Simulation summary

Task: estimate the r2SCAN result for glassy Si20.4Sc10.6Sr7.3Ta2.4O37.3N21.9 (remark: a learned potential made the glass).
Answer: calculated band gap (tail states included) 3.154 eV

Q: What does HSE06 give for glassy WO3 (remark: a learned potential made the glass)?
A: The calculated band gap with tail states included is 3.77 eV.

Q: What does HSE06 give for amorphous Si91Ti9 oxynitride with 5% N (remark: a learned potential made the glass)?
A: The calculated band gap (tail states included) is 4.478 eV.

Q: What does r2SCAN give for glassy Al16.2Si13Mg10.3O60.6 (remark: a learned potential made the glass)?
A: The calculated band gap (tail states included) is 4.088 eV.